First-principles data

Formula & Space group & Case & Functional & Remark & Result & measured \\
\hline
monoclinic hafnium oxide & P2₁/c, no. 14 & carbon atom occupying an oxygen lattice site next to a carbon atom occupying an oxygen lattice site, charge +1, spin 1/2, on the O site with 3 Hf at a mean 2.08 Å and the O site with 3 Hf at a mean 2.08 Å, about C1 symmetry, nucleus: C with 1 C at 1.30 Å and 3 Hf at 2.22 to 2.67 Å, part of the defect, 1.3 Å from the atom with the most spin & r2SCAN on HSE06 geometries & in a test radical the isotropic part was over 25% off the all-electron value & A_iso(¹³C) 21.2 MHz; anisotropic ¹³C HFC A_aniso (A∥ = A_iso + 2A_aniso) 24.8 MHz & - \\
α-cristobalite SiO₂(101) slab terminated by 2.4 Me3SiO and 2.4 OH groups per nm² of surface & - & C atom (bonded to 3 H and Ga; one of 3 alike) of intact adsorbed GaMe3, at a coverage of 0.61/nm² & PBEsol ΔSCF on r2SCAN+rVV10 geometries & not checked against measurements; one of several forms of this termination & C 1s binding energy shift with respect to C bound to 3 H and one Ga in gaseous trimethylgallium -1.54 eV & - \\
zincblende GeSi & F4̄3m, no. 216 & iron at an interstitial site, ordered structure, neutral charge state, 2 unpaired electrons & HSE06 (partly with r2SCAN force constants) + T-matrix and Boltzmann transport & the same calculation in r2SCAN missed its lab check; leaves out scattering by the defect's spin or reorientation; from a small supercell, whose images affect the defect strongly; the real, disordered material conducts heat much less well & lattice thermal conductivity at 300 K for a defect concentration of 1 × 10¹⁷ cm⁻³ 133 W/m-K; lattice thermal conductivity κL (300 K, 1e18 defects/cm³) 131 W/m-K; lattice thermal conductivity (LTC) with 1 × 10^19 defects/cm^3 at T = 300 K 120 W/m-K; lattice thermal conductivity at 300 K for a defect concentration of 1 × 10²⁰ cm⁻³ 74.6 W/m-K; 300 K lattice thermal conductivity at a defect density of 1E21 cm-3 29.1 W/m-K & - \\
BHF₂(ads) → BHF(ads) + F(ads) on the Rh(111) surface & - & - & RPBE//rev-vdW-DF2 & only an estimate, as no saddle converged; a reactant or product has no intact minimum & transition-state level on the energy profile, with the gas-phase reactant as zero 0.73 eV & - \\
freestanding (110)-oriented Hf₀.₅Zr₀.₅O₂ thin film 8 cation layers thick, cut from the ferroelectric orthorhombic Pca2_1 phase & - & P ∥ c, alternating Hf/Zr planes, ε_biaxial = +1.5%, clean & r2SCAN+rVV10 & not checked against measurements; the k-mesh can miss a band edge & ionization energy averaged over both surfaces 5.99 eV; Eea averaged over the two sides 1.88 eV; theoretical band-gap energy (counting any surface states) 4.11 eV & - \\
one bismuth atom on a free-standing graphene sheet with a 21.8° tilt boundary of 5- and 7-membered carbon rings & - & - & RPBE on r2SCAN+rVV10 geometries & the same calculation in r2SCAN+rVV10 missed its lab check & Eb at the lowest-energy site, relative to the free atom (positive = bound) -0.09 eV; ETS (through-sheet penetration, free atom = 0) 9.75 eV; energy relative to an adatom on the pristine sheet at its deepest site -0.02 eV; relative energy of the pass-through transition state (zero: adatom on pristine sheet) 9.64 eV & - \\
cyclo[C(CH)CCCHCH]* → CHC(C)CHCHC* on Si-terminated NiSi₂(111) & - & - & RPBE//rev-vdW-DF2 & the saddle has no imaginary mode on a rigid slab & transition-state energy relative to the adsorbed reactant 1.81 eV & - \\
gas-phase dissociative electron attachment e⁻ + AgCl(CNMe) → AgCl⁻ + CNMe & - & CNMe: methyl isocyanide & PBE0-D3(BJ)//ωB97X-D3(BJ) & not checked against measurements & 0 K thermochemical threshold energy 0.16 eV & - \\
a-InGaZnO₄ (low density, 5.24 g/cc) & - & In atom (neighbours O at 2.07, 2.11, 2.22, 2.22 and 2.29 Å; nearest metal Ga at 2.79 Å; 5.17 Å from the defect) at an O vacancy (charge +1; the missing O was bonded to 1 In, 1 Ga and 1 Zn; nearest metals Ga at 1.6 Å, Zn at 2.4 Å, In at 3.3 Å, Zn at 3.3 Å and Zn at 3.4 Å) & r2SCAN meta-GGA & not checked against measurements; a learned potential made the glass; this method's Ga and In couplings were 30 to 70% too small in two measured radicals; the isotropic part lacks core polarization; this form is never the stable one in HSE06 & ¹¹⁵In hyperfine tensor average (Axx + Ayy + Azz)/3 68.4 MHz; ¹¹⁵In A-tensor principal value (smallest by absolute value) 67.6 MHz; intermediate-magnitude principal value of the ¹¹⁵In hyperfine tensor 67.7 MHz; principal hyperfine parameter Aii of ¹¹⁵In (largest in magnitude) 69.9 MHz & - \\
a-In-Ga-O (cation ratio In:Ga = 1:1) & - & O atom (bonded to 1 In and 2 Ga at 1.82 to 2.16 Å), pristine structure from quench run 3 & LAK on r2SCAN geometries & such values missed their lab check; a learned potential made the glass & ¹⁷O quadrupole coupling C_Q (eQV_zz/h) 4.74 MHz & - \\
SiHF3 adsorbed on Ir(111) & - & - & detailed balance with unit sticking on r2SCAN+rVV10//rev-vdW-DF2 & the same calculation in rev-vdW-DF2 missed its lab check on binding energies & log10 of the desorption rate constant in s⁻¹ at 200 °C 12.0; log10 of the desorption rate constant in s⁻¹ at 300 °C 12.4; log10 of the desorption rate constant in s⁻¹ at 400 °C 12.7 & - \\
pair of neutral Ni and Kr atoms in vacuum & - & lowest potential curve found, separated-atom asymptote set to zero & scalar-relativistic LDA & not checked against measurements & interaction energy at a separation of 0.6 Å 897.1 eV; interaction energy at a separation of 0.7 Å 523.7 eV; interaction energy at a separation of 0.8 Å 295.2 eV; interaction energy at a separation of 0.9 Å 170.0 eV; interaction energy at a separation of 1 Å 101.4 eV; interaction energy at a separation of 1.1 Å 61.99 eV & - \\
N loss from TiNI₃* to give TiI₃* and N* on N/Ti-terminated TiN(100) & - & - & r2SCAN+rVV10//rev-vdW-DF2 & the same calculation in rev-vdW-DF2 missed its lab check & transition-state energy relative to the adsorbed reactant 3.24 eV & - \\
2H-WS2 (P63/mmc) with P on 1.56% of the S sites (5.7×10²⁰ cm⁻³) & - & bulk layered crystal, periodic array of neutral dopants, at the undoped r2SCAN+rVV10 lattice, no spin-orbit coupling & r2SCAN on r2SCAN+rVV10 geometries & not checked against measurements & energy of the conduction valley at 0.25 of the way from K to H relative to the band edge (undoped host) 0.168 eV; change on doping in the energy of the conduction valley at 0.25 of the way from K to H relative to the band edge -0.002 eV & - \\
β-gallium oxide & - & nickel atom occupying a gallium lattice site, octahedral Ga site, charge -1, 2 unpaired electrons, no free-carrier scattering, 1e20 defects/cm³, averaged over directions & r2SCAN + T-matrix and Boltzmann transport & this method missed its lab check on dopants that give free carriers; leaves out scattering by the defect's spin or reorientation & LTC at 300 K with the defect modelled solely by its mass difference ΔM 18.7 W/m-K & - \\
gas-phase ligand-exchange reaction ZrCl₄ + Al(C₂H₅)₃ → Zr(C₂H₅)Cl₃ + Al(C₂H₅)₂Cl & - & - & PW6B95-D3(BJ)//ωB97X-D3(BJ) & not checked against measurements & ΔH of reaction at 298 K 4.8 kJ/mol & - \\
the gas-phase dissociation FeCl(CO)⁺ → FeCl + CO⁺ & - & - & ωB97M-V//ωB97X-D3(BJ) & not checked against measurements; a ground state's spin is unsure & dissociation energy at 0 K 7.75 eV & - \\
aqueous half-reaction [MoO2Cl2(OH)(H2O)]⁻ + e⁻ ⇌ [MoO2Cl2(OH)]²⁻ + H2O & - & - & PBE0-D3(BJ)/SMD//B3LYP-D4 with no outer waters and a literature proton hydration energy & the same calculation in ωB97M-V/SMD missed its lab check; the method's mean absolute error on like measurements is 0.38 V & standard electrode potential relative to the standard hydrogen electrode (SHE) -0.32 V & - \\
gas-phase dissociative ionization e⁻ + SiMe(vinyl) → Si(vinyl)⁺ + CH3 + 2 e⁻ & - & - & PBE0-D3(BJ)//ωB97X-D3(BJ) & not checked against measurements & 0 K thermochemical threshold energy 9.90 eV & - \\
hydroxyl-covered (0001) face of alpha-Al₂O₃ with 15.3 bridged OH groups/nm² & - & band of the O-H stretch of hydrogen-bonded OH bonded to two Al and Hf (the higher in wavenumber of 2 such; one mode per cell) at the reacting site after the step O-HfCl3* + H2O → O-HfCl2(OH)* + HCl (earlier: HfCl4 binds at O-H and loses Cl as HCl), simulation cell of 1.4 nm² & DFT (PBEsol) & not checked against measurements; the product may have lower forms; rough, from few k-points & in-plane IR intensity per cell (x + y) 910 km/mol & - \\
A15 Mo3Si & Pm-3n & - & RPA@PBEsol//rev-vdW-DF2 & not checked against measurements & ΔEf -0.30 eV/atom & formation enthalpy = -125.2 kJ/mol, or -0.3244 eV/atom (single crystal, 298 K) \\
ZnSe (zinc selenide) & - & arsenic at an interstitial site, chemical potentials referenced to the elemental phases & HSE06 hybrid DFT & a lower state may be missing; the guest may have taken a host atom's site; not checked against measurements & formation energy at the VBM for charge state +3 1.74 eV & - \\
amorphous Ga-Zn oxide (Ga:Zn = 1:2) & - & O atom (bonded to 1 Ga and 2 Zn; 3.14 Å from the defect) at interstitial H (charge +1; as a hydroxyl; nearest metals Ga at 2.4 Å, Zn at 2.5 Å, Zn at 2.5 Å, Zn at 2.6 Å and Zn at 2.8 Å) & r2SCAN meta-GGA & such values missed their lab check; a learned potential made the glass; includes a lasting rearrangement of the glass & ¹⁷O quadrupole coupling C_Q (eQV_zz/h) 4.68 MHz; quadrupolar asymmetry parameter ηQ 0.66 & - \\
amorphous In-Ga-Zn oxide (In:Ga:Zn = 3:1:1) & - & O atom (neighbours Ga at 1.88 Å (which has 4 O), In at 2.10 Å (4 O), In at 2.12 Å (5 O); 2.56 Å from the defect) at an O vacancy (charge +2; the missing O was bonded to 3 In; nearest metals In at 2.6 Å, In at 2.6 Å, In at 2.7 Å, In at 3.1 Å and In at 3.5 Å) & LAK with a full core hole on r2SCAN geometries & such values missed their lab check; a learned potential made the glass & shift in the O K-edge absorption threshold with respect to the same atom without the defect -0.24 eV; O K-edge XAS centroid shift vs. the same atom in the defect-free structure -0.24 eV & - \\